First-principles data

Th3PaO8 in R-3m / r²SCAN / heat of formation -4.1 eV/atom